Simulation summary

According to r2SCAN, NbRu6Ga5 [Cmmm] has a formation energy per atom of -0.4 eV atom⁻¹.